Computed values

Formula; Case; Functional; Remark; Specific resistance added to the clean boundary's [fΩ m²]; Specific resistance [fΩ m²]; Mean electron reflection probability [%]; Landauer conductance per area [×10¹⁵ S/m²]
Σ7 (111) twist GB in fcc Cu containing Si; Cu-site substitution, solute areal density 0.86 nm⁻²; LAK + Landauer transport; "the same calculation in r2SCAN missed its lab check on pure metals' clean boundaries; the solute changed the boundary's structure; may not be converged"; 0.005; 0.110; 10.9; 0.9936
fcc Rh Σ9 (114)[1-10] symmetrical tilt grain boundary containing H; interstitial solute, areal density 0.82 nm⁻²; LAK + Landauer transport; "the same calculation in r2SCAN missed its lab check on pure metals' clean boundaries; may not be converged"; 0.006; 0.405; 49.2; 1.215
Al-decorated Σ5 (210)[001] symmetric tilt grain boundary in bcc W; W-site substitution, solute areal density 1.11 nm⁻²; PBEsol+SOC + Landauer transport; "the same calculation in r2SCAN missed its lab check on pure metals' clean boundaries; may not be converged"; 0.080; 1.67; 56.9; 0.3412
F impurity in the coherent twin boundary (Σ3 [1-10](111) symmetric tilt) of FCC Ir; Ir-site substitution, solute areal density 5.21 nm⁻²; LAK + Landauer transport; "the same calculation in r2SCAN missed its lab check on pure metals' clean boundaries; may not be converged"; 0.632; 0.731; 57.6; 0.7871
substitutional Zn on Ru sites at the Σ3 (111)[1-10] STGB in CsCl-structured RuAl; segregant areal density 3.24 nm^-2; PBEsol + Landauer transport; "the same calculation in r2SCAN missed its lab check on pure metals' clean boundaries; may not be converged"; 0.46; 1.96; 73.1; 0.3728
Mo substituting for Sc at the Σ11 (113)[1-10] symmetric tilt grain boundary in L12 Al3Sc; 0.9 solute atoms per nm²; LAK + Landauer transport; "the same calculation in r2SCAN missed its lab check on pure metals' clean boundaries; may not be converged"; 0.020; 1.79; 50.6; 0.2821
Mg at the symmetric Σ11 (113)[1-10] tilt GB in face-centered cubic Al; Al-site substitution, solute areal density 7.56 nm⁻²; PBEsol + Landauer transport; "the same calculation in r2SCAN missed its lab check on pure metals' clean boundaries; may not be converged"; 0.164; 0.454; 40.7; 0.8980
substitutional Ta on Al sites at the Σ3 (111)[1-10] STGB in CsCl-structured NiAl; segregant areal density 3.52 nm^-2; LAK + Landauer transport; "the same calculation in r2SCAN missed its lab check on pure metals' clean boundaries; may not be converged"; 0.88; 1.60; 63.3; 0.3961
Ni at the (11-24)[1-100] symmetric tilt grain boundary in hcp Ru; Ru-site substitution, solute areal density 3.1 nm⁻²; LAK + Landauer transport; "the same calculation in r2SCAN missed its lab check on pure metals' clean boundaries; may not be converged"; 0.013; 0.762; 57.4; 0.7530
Mg substituting for Si at the (131) twin boundary in C54 TiSi2; 1.37 solute atoms per square nanometre, a-axis shortest, c-axis longest; r²SCAN + Landauer transport; "this method missed its lab check on pure metals' clean boundaries; may not be converged"; -0.25; 1.70; 51.4; 0.3032
bcc Mo Σ9 (221)[1-10] symmetrical tilt grain boundary containing Mn; Mo-site substitution, solute areal density 1.12 nm⁻²; r²SCAN + Landauer transport; "this method missed its lab check on pure metals' clean boundaries; what a magnetic solute adds depends strongly on the functional; the functionals differ on the solute's moment; may not be converged"; -0.032; 0.862; 50.8; 0.5891
Ti-for-Ni substitution at the (011) twin boundary of MnP-structure NiSi; segregant areal density 1.51 nm^-2; PBEsol + Landauer transport; "the same calculation in r2SCAN missed its lab check on pure metals' clean boundaries; may not be converged"; 0.11; 1.89; 51.9; 0.2741
substitutional Ni on Cu sites at the θ-CuAl2 (112)[1-10] symmetric tilt boundary; segregant areal density 1.21 nm^-2; LAK + Landauer transport; "the same calculation in r2SCAN missed its lab check on pure metals' clean boundaries; may include another fault beside the boundary; a lower structure may exist; may not be converged"; 0.018; 0.631; 38.0; 0.6032